## butanal adsorbed on Co(0001), with a full layer of H in fcc hollows, coverage 1.19 × 10¹⁴ cm⁻², molecular state
r2SCAN+rVV10 results
remark: at best metastable, as a reacted form is lower in r2SCAN+rVV10
shortest adsorbate-surface H(ads)···Co(surf) contact (non-bonded): 2.96 Å